crystal & system & functional & shortest Nb-Cl distance (center to ligand) [Å] & longest Nb-Cl distance (center to ligand) [Å] & Nb-N distance [Å] & smallest Cl-Nb-Cl angle [degrees] & largest Cl-Nb-Cl angle [degrees] & smallest Cl-Nb-N angle [degrees] \\
\hline
gaseous NbCl5(py) & name: pentachloro(pyridine)niobium & ωB97X-D3(BJ) & 2.253 & 2.317 & 2.367 & 89 & 166 & 83 \\